Calculations on Ruddlesden–Popper BaLa2In2O7 with r²SCAN yield a magnetization M of 0.0 μ_B/atom.

With r2SCANh, we obtain for orthorhombic LiHfO(AsO4) in Pnma, no. 62 a heat of formation of -2.5 eV atom⁻¹.

With r2SCAN+U, we obtain for Fe5O8 in Cc a shear modulus G of 61 GPa and a Young's modulus E of 164 GPa.

With r2SCAN+rVV10, we obtain for rhombohedral MgGa2As2S4 in R-3m, no. 166 a crystallographic density Dx of 3.74 g/cm^3, a ΔE vs. competing phases of 15 meV atom⁻¹ and an atomisation energy per atom of 3.76 eV atom⁻¹.

Calculations on thortveitite-type Sc2Ge2O7 in C2/m with r2SCAN+rVV10 yield a crystallographic density Dx of 4.24 g/cm^3, a ΔE vs. competing phases of 37 meV atom⁻¹ and an atomisation energy per atom of 6.13 eV atom⁻¹.

With PBEsol, we obtain for K2HfTe2Cl in P-3m1 a mean atomic volume of 30 Å^3/atom.

With Boltzmann equation in r2SCAN+U, we obtain for tetragonal CuBeO2 in P42/mmc, no. 131 (temperature: 300) (remark: without scattering by spins) a r2SCAN+U direction-averaged lattice thermal conductivity κL at 300 K of 70.9 W/(m K), a minimum over directions of the lattice thermal conductivity κl at 300 K from Boltzmann transport using r2SCAN with a Hubbard U correction of 44.37 W/(m K) and a r2SCAN+U Boltzmann-transport phonon thermal conductivity anisotropy factor (highest/lowest direction) at T = 300 K of 1.90.

With HSE06, we obtain for hexagonal CsSiAsTe in P63mc, no. 186 (temperature: 300) a lattice thermal conductivity along the c axis at 300 K (BTE, HSE06) of 1.67 W/(m K).

With r2SCAN+rVV10, we obtain for orthorhombic Bi2CuSbSe5 in Pnma, no. 62 a crystallographic density Dx of 6.69 g/cm^3 and an atomisation energy per atom of 3.12 eV atom⁻¹.

With r²SCAN, we obtain for CaCu5-type YCu5 (spin-orbit: if heavy) an electrical resistivity due to phonon scattering at 300 K along the least resistive direction of 5.48 μΩ cm, a ratio of the largest to the smallest principal resistivity of 2.19, a phonon-limited resistivity at 77 K from the Ziman formula (r2SCAN, including any spin-orbit correction) of 1.50 μΩ cm, a phonon-limited TCR at 300 K (r2SCAN, including any SOC correction) of 0.355 % per K, a Drude relaxation time at 300 K (r2SCAN, with any spin-orbit correction) of 15.4 fs and an unscreened free-carrier plasma energy (r2SCAN meta-GGA, any SOC correction included) of 6.08 eV.

With r²SCAN, we obtain for LiScGe in P-62m a heat of formation of -0.7 eV atom⁻¹.

Calculations on CaGe3Se4 in R3m with B3LYP yield a calculated bandgap energy of 1.8 eV.

With r²SCAN, we obtain for monoclinic YGeSiH4BrF2 in P2/m, no. 10 a mean atomic volume of 18 Å^3/atom.

Calculations on rhombohedral Ge2Te3 in R-3, no. 148 with r2SCAN+rVV10 yield a crystallographic density Dx of 5.17 g/cm^3, a ΔE vs. competing phases of 2 meV atom⁻¹ and an atomisation energy per atom of 3.18 eV atom⁻¹.

With r2SCAN+rVV10, we obtain for monoclinic In4Ge4Si4AsP3 in Cm, no. 8 a mean atomic volume of 23 Å^3/atom.

With r²SCAN, we obtain for monoclinic Co5CdIn10 in P2/m, no. 10 a compression modulus of 86 GPa.

Calculations on orthorhombic Ga6Se5S4 in Pmmn, no. 59 with HSE06+D3 yield a magnetization M of 0.0 μ_B/atom.

With r²SCAN, we obtain for PdPt2S3 in P42/mmc a compression modulus of 132 GPa.

Calculations on zincblende aluminium arsenide(1 1 0) with r²SCAN yield a surface formation energy of 0.9 J/m2.

With r²SCAN, we obtain for Pm3Pd20As6 in Fm-3m a mean atomic volume of 17 Å^3/atom.

With r2SCAN, for one domain at 0 K, we obtain for Li2HfWN4 in Pc an absolute value of the piezoelectric charge constant d33 along the c axis of 22.5 pC/N.

With r2SCAN+rVV10, we obtain for orthorhombic BaMgTe2O7 in Ama2, no. 40 a crystallographic density Dx of 5.73 g/cm^3, a ΔE vs. competing phases of -9 meV atom⁻¹ and an atomisation energy per atom of 4.66 eV atom⁻¹.

With HSE06, we obtain for orthorhombic AlB2N3 in Imm2, no. 44 a calculated bandgap energy of 4.4 eV.

With r²SCAN, we obtain for YOBr in P4/nmm a mean atomic volume of 21 Å^3/atom.

Calculations on trigonal Y3SbTe2 in P-3m1, no. 164 with r2SCAN+rVV10 yield a heat of formation of -1.5 eV atom⁻¹.

With HSE06, we obtain for monoclinic Cs2CdSnSe4 in C2/c, no. 15 a calculated bandgap energy of 2.0 eV.

Calculations on tetragonal anhydrous calcium sulfate in I-42m, no. 121 with r2SCAN+rVV10 yield a crystallographic density Dx of 3.06 g/cm^3, a ΔE vs. competing phases of 19 meV atom⁻¹ and an atomisation energy per atom of 5.21 eV atom⁻¹. Experimentally, CaSO4 (Cmcm) has a cohesive energy of 2887.8 kJ/mol (298 K, enthalpy of atomisation at 298.15 K). Experimentally, CaSO4 (anhydrite, Cmcm) has a density of 2.963 g/cm³ (calculated from X-ray cell).

With Boltzmann equation in r2SCAN+U, we obtain for Li2VO2Cl in C2/m (temperature: 300) (remark: without scattering by spins) an average lattice thermal conductivity at 300 K from the Boltzmann transport equation with r2SCAN+U of 4.33 W/(m K), a smallest principal value of the r2SCAN+U lattice thermal conductivity tensor at 300 K of 3.00 W/(m K) and a lattice thermal conductivity anisotropy κ_max/κ_min at 300 K (r2SCAN+U) of 1.7.

Calculations on TiMnFeBe in F-43m with r²SCAN yield a crystallographic density Dx of 5.99 g/cm^3, a ΔE vs. competing phases of 141 meV atom⁻¹, an atomisation energy per atom of 4.17 eV atom⁻¹ and a Fermi-level density of states of 0.07 per eV per atom.

With r²SCAN, we obtain for orthorhombic zinc monoarsenide(0 0 1) in Pbca, no. 61 a surface formation energy of 0.5 J/m2.

With r²SCAN, we obtain for orthorhombic hafnium(IV) oxide in Pbca, no. 61 an average sound velocity vm of 3.61 km/s, a longitudinal sound velocity along the fastest direction of 6.54 km/s, a lowest elastic wave velocity along any direction of 2.82 km/s, an acoustic impedance Z (polycrystal) of 60.9 MRayl and a κ_min (Cahill, 300 K) of 1.15 W/(m K).

Calculations on trigonal Ag3Zn5Al3 in P3m1, no. 156 with r²SCAN yield a minimum plasma frequency over all directions of 6.54 eV, a largest plasma energy ħω_p along any direction of 6.73 eV, a ρλ figure of merit of 12.1 10⁻¹⁶ Ω m², a ρ0λ along the optimal transport axis of 11.8 10⁻¹⁶ Ω m², a ρλ along the worst axis of 13.0 10⁻¹⁶ Ω m² and an rms Fermi velocity of 9.80 10⁵ m/s.